| Formula | Space group | System | Functional | Remark | Result | measured |
|---|---|---|---|---|---|---|
| NbTi$_3$Si$_3$Ge | Pm, no. 6 | neutral v$_{\mathrm{Nb}}$ center, supercell of 32 atoms | HISS | doubtful: the cell, or its vacuum, may be too small for this result | density of states within about 0.4 eV of the Fermi energy 0.332 states/eV per atom | - |
| (100)-oriented BeCd$_3$S$_4$ surface | I$\bar{4}$2m, no. 121 | slab thickness = 5.6 Å | hybrid DFT (HSE06) | - | theoretical band gap 1.35 eV | - |
| WMoS$_2$Te$_2$ | Pm, no. 6 | nanosheet, number of layers: 1 | PET-OMat-S+D3(BJ) (machine-learned potential) | - | formation enthalpy -0.41 eV per atom | - |
| (110)-oriented BaCa$_2$Sn surface | Cmcm, no. 63 | slab thickness = 9.5 Å | hybrid DFT (HSE06) | - | density of states within about 0.2 eV of the Fermi energy 0.595 states/eV per atom | - |
| (10$\bar{1}$0)-oriented Ta$_2$AlC MAX phase surface | P6$_3$/mmc, no. 194 | slab thickness = 5.3 Å | r²SCAN+SOC | - | vacuum work function 4.36 eV | - |
| BiAsSe | Pnma | - | DFT (PBEsol) | - | density of states within about 0.4 eV of the Fermi energy 0.122 states/eV per atom | - |
| Ru$_5$Ir$_4$ | I4/mmm, no. 139 | - | SG4 | - | density of states within about 0.2 eV of the Fermi energy 0.917 states/eV per atom | - |
| InGaAl2P4 | I-42m | (1 0 0) facet, 13.9 Å film | DFT (r2SCAN) | - | theoretical direct band gap 1.540 eV | - |
| A15 Nb$_3$In | - | Ta$_{\mathrm{In}}$ center, 1 out of 8 | PET-MAD-S 1.6 (machine-learned potential) | - | substitution energy 0.09 eV | - |
| (101)-oriented Ta$_2$Mo$_3$ surface | P4/mmm, no. 123 | slab thickness = 12.5 Å | r²SCAN+SOC | - | vacuum work function 3.65 eV | - |
| (100)-oriented Mo$_2$Sb$_3$ surface | C2/m, no. 12 | slab thickness = 17.8 Å | hybrid DFT (HSE06) | - | theoretical band gap 0.00 eV | - |
| Hf4Pd2AgAu5 | I4mm | - | DFT (r2SCAN) | - | density of states within about 0.4 eV of the Fermi energy 0.287 states/eV per atom; ΔE$_{mix}$ vs. P4mm Hf$_2$PdAu$_3$ and P4mm Hf$_2$PdAg$_3$ -8.481 meV/atom | - |
| (100)-oriented Pd$_6$ZnSi surface | I4/mmm, no. 139 | slab thickness = 4.0 Å | rev-vdW-DF2 | doubtful: it includes the strain energy of another functional's geometry | E$_{surf}$ 1.49 J/m2 | - |
| Cd$_3$PCl$_3$ | Pm, no. 6 | As$_{\mathrm{P}}$ center, 1 out of 4 | DFT (LDA) | doubtful: it includes the strain energy of another functional's geometry | substitution energy 0.11 eV | - |
| K2MgSnTe4 | I-42m | (100) surface, 4.3 Å film | DFT (r2SCAN) | - | IP 5.69 eV | - |
| PdCu2 | I4/mmm | (001) surface, 8.9 Å film | DFT (PBEsol) | - | vacuum work function 4.55 eV | - |
| (10$\bar{1}$0)-oriented MgScGa surface | P6$_3$/mmc, no. 194 | slab thickness = 16.4 Å | hybrid DFT (HSE06) | - | vacuum work function 3.89 eV | - |
| (010)-oriented La$_5$Ag$_4$ surface | C2/m, no. 12 | slab thickness = 6.0 Å | r²SCAN+D3(BJ)+SOC | - | density of states within about 0.2 eV of the Fermi energy 1.092 states/eV per atom | - |
| (110)-oriented Sc$_4$Te$_4$Se surface | C2/m, no. 12 | slab thickness = 15.1 Å | DFT (r2SCAN) | - | density of states within about 0.2 eV of the Fermi energy 0.510 states/eV per atom | - |
| Sc$_4$IrCoNi$_2$ | R$\bar{3}$m, no. 166 | - | hybrid DFT (HSE06) | - | density of states within about 0.4 eV of the Fermi energy 0.476 states/eV per atom | - |
| Mg$_3$V$_2$O$_8$ (magnesium orthovanadate) | Cmce, no. 64 | - | AM05+U | - | theoretical largest E$_g$ near the Fermi energy 3.746 eV; theoretical HOMO-LUMO gap 3.746 eV | optical gap = 3.85 eV (fundamental absorption boundary, optical absorption) |
| SrNiSiN | P4/nmm | - | PBEsol+DMFT | - | max. long-lived d moment (PM state) 0.011 μ_B; largest instantaneous d-shell moment m$_{inst}$ 0.708 μ_B | - |
| SnSiTe$_3$ | P$\bar{3}$1m, no. 162 | - | DFT (r2SCAN) | - | density of states within about 0.4 eV of the Fermi energy 0.333 states/eV per atom | - |
| Cu$_3$Al$_2$ | R$\bar{3}$m, no. 166 | - | r²SCAN-L | - | density of states within about 0.2 eV of the Fermi energy 0.260 states/eV per atom | - |
| (110)-oriented WMn$_2$Si surface | Fm$\bar{3}$m, no. 225 | slab thickness = 8.1 Å | DFT (r2SCAN) | - | magnetization M 0.51 μB/atom | - |
| L12 FePt$_3$ | - | Sc$_{\mathrm{Pt}}$ center, x_Sc = 8.33% | PBEsol+DMFT | not the ground state | max. long-lived d moment (PM state) 2.838 μ_B; largest instantaneous d-shell moment m$_{inst}$ 2.986 μ_B | - |
| Ti4AuGaC2 | P-6m2 | neutral Ti vacancy (site 2 of 2), 32-atom cell | DFT (PBEsol) | doubtful: the average over energy may be far from the value at the Fermi level itself, and can even change the other way | density of states within about 0.4 eV of the Fermi energy 0.574 states/eV per atom | - |
| Hf$_3$VC$_4$ | Pm$\bar{3}$m, no. 221 | Mn$_{\mathrm{Hf}}$ center, 1 out of 12 | DFT (PBEsol) | - | substitution energy 2.96 eV | - |
| TaW$_3$S$_2$Se$_6$ | P3m1, no. 156 | As$_{\mathrm{S}}$ center (site 2 of 2), 1 out of 6 | rev-vdW-DF2 | - | substitution energy 2.00 eV | - |
| ordered CdSe$_{0.2}$Te$_{0.8}$ | I$\bar{4}$m2, no. 119 | - | DFT (PBEsol) | - | formation enthalpy -0.40 eV per atom | - |
| MgCu2SnTe4 | P-42m | - | hybrid DFT (HSE06) | - | compression modulus 45 GPa | - |
| (010)-oriented α-PbO2-type magnesium difluoride surface | - | slab thickness = 8.3 Å | DFT (PBEsol) | - | EA 2.17 eV | - |